Computed values

[r2SCAN+SOC] V2Se3, v_Se^{0} defect (site 1 of 3) in a sheet, V-rich environment, 30 atoms per supercell (remark: doubtful: it includes the strain energy of another functional's geometry): defect formation enthalpy ΔH_f = 1.88 eV
[TM] HfCu2As2 [P-3m1], Li_i^{0} defect, vs. pure elements, 30 atoms/cell (remark: doubtful: it includes the strain energy of another functional's geometry): defect formation enthalpy ΔH_f = -0.63 eV
[PBEsol] Fe4Pt4Ni5 [P-1], neutral Ni-on-Fe antisite, 26-atom cell, from the pure elements (remark: doubtful: it relaxed to a cell whose proportions differ from the given one's by over 8%): defect formation enthalpy ΔH_f = 0.13 eV
[PBEsol] Zn6S5Se [C222], neutral O interstitial, 24-atom cell, from the pure elements: defect formation enthalpy ΔH_f = 0.17 eV
[HSE06+D3(BJ)] Hf3Ta2S3Se7 [P3m1], neutral Se vacancy (site 7 of 7), 45-atom cell, from the pure elements (remark: doubtful: it includes the strain energy of another functional's geometry): defect formation enthalpy ΔH_f = 4.36 eV
[PBEsol] ZnNaP [P6_3/mmc], Zn_Na^{0} defect, vs. pure elements, 24 atoms/cell: defect formation enthalpy ΔH_f = 2.22 eV
[PBEsol] B5PAs3Sb [R3m], V_B^{0} defect (next to 1 As and 3 Sb), vs. pure elements, 40 atoms/cell: defect formation enthalpy ΔH_f = 0.06 eV
[PET-OMat-S+D3(BJ) (machine-learned potential)] ZnPSeS2, Se_S^{0} defect in a sheet, vs. pure elements, 30 atoms/cell: defect formation enthalpy ΔH_f = 0.44 eV
[PET-MAD-S 1.6 (machine-learned potential)] W3Ta4 [I4/mmm], W_Ta^{0} defect (next to 9 Ta and 5 W), W-rich environment, 35 atoms per supercell: defect formation enthalpy ΔH_f = -0.20 eV
[PET-OMAD-S (machine-learned potential)] ordered LaP0.8Sb0.2 [C2/m], V_La^{0} defect (next to 5 P and 1 Sb), vs. pure elements, 30 atoms/cell: defect formation enthalpy ΔH_f = 4.49 eV
[HSE06] La4Mg3 [Cmmm], V_Mg^{0} defect (site 1 of 2), Mg-rich environment, 28 atoms per supercell (remark: doubtful: it includes the strain energy of another functional's geometry): defect formation enthalpy ΔH_f = 0.84 eV
[PBEsol] ordered Mg0.75Zn0.25La [P4/mmm], V_La^{0} defect (14-fold site), vs. pure elements, 32 atoms/cell: defect formation enthalpy ΔH_f = 1.74 eV
[r2SCAN+rVV10] Au3Ba2Si [Pmm2], V_Si^{0} defect, vs. pure elements, 24 atoms/cell: defect formation enthalpy ΔH_f = 0.75 eV
[r2SCAN] Cd5SSeTe3 [Cm], S_Te^{0} defect (site 1 of 3), vs. pure elements, 30 atoms/cell: defect formation enthalpy ΔH_f = -0.44 eV
[HSE06] CoPtNi3Al3 [Pm], neutral Ni vacancy (site 1 of 3), 24-atom cell, from the pure elements (remark: doubtful: it includes the strain energy of another functional's geometry): defect formation enthalpy ΔH_f = 1.09 eV
[PBEsol] Gd2Cl3 [C2/m], V_Gd^{0} defect (5-fold site), Cl-rich environment, 30 atoms per supercell: defect formation enthalpy ΔH_f = -3.17 eV
[LDA] Zn2CdMgSe4 [P3m1], Cd_Mg^{0} defect, vs. pure elements, 32 atoms/cell (remark: doubtful: it includes the strain energy of another functional's geometry): defect formation enthalpy ΔH_f = 1.24 eV
[PBEsol] RuMoNb2 [P4/mmm], V_Mo^{0} defect, vs. pure elements, 32 atoms/cell: defect formation enthalpy ΔH_f = 2.35 eV
[MS0] Sn3Sb4 [P-43m], V_Sb^{0} defect, Sb-rich environment, 28 atoms per supercell (remark: doubtful: it includes the strain energy of another functional's geometry): defect formation enthalpy ΔH_f = 1.04 eV
[HSE06] In2HgS4 [I4_1/amd], V_In^{0} defect, vs. pure elements, 28 atoms/cell (remark: doubtful: it includes the strain energy of another functional's geometry): defect formation enthalpy ΔH_f = 6.55 eV
[HSE06] Rh7Mo [Fm-3m], Mo_Rh^{0} defect (next to 2 Mo and 10 Rh), Rh-rich environment, 32 atoms per supercell (remark: doubtful: it includes the strain energy of another functional's geometry): defect formation enthalpy ΔH_f = 0.50 eV
[PET-MAD-S 1.6 (machine-learned potential)] Pt5ScP [P4/mmm], Pt_Sc^{0} defect, vs. pure elements, 28 atoms/cell: defect formation enthalpy ΔH_f = 4.98 eV
[AM05] Ag3AuBa8 [R-3m], V_Ba^{0} defect (next to 2 Ag and 1 Au), vs. pure elements, 24 atoms/cell (remark: doubtful: it includes the strain energy of another functional's geometry): defect formation enthalpy ΔH_f = 2.02 eV
[r2SCAN-L] Al2TeSe4 [I4/m], V_Al^{0} defect, vs. pure elements, 28 atoms/cell: defect formation enthalpy ΔH_f = 4.30 eV